First-principles data

| crystal | symmetry | method | mean atomic volume [Å³/atom] |
|---|---|---|---|
| Ca2PdAl3 | R-3m | MACE-MPA-0 (machine-learned potential) | 20.4 |